Computed values

Calculations on interstitial H near the interface of amorphous HfO2 on amorphous SiO2 (0.8 Å into the amorphous SiO2 from interface 1, bonded to 1 O at charge +1, bonded to 1 Hf at charge -1) with TASK (remark: one site in one model; includes a wider rearrangement of the stack; not converged with the cell's size; the same calculation in HSE06 missed its lab check) yield a thermodynamic transition level ε(+1/-1) relative to the valence band maximum of amorphous HfO2 of 3.09 eV.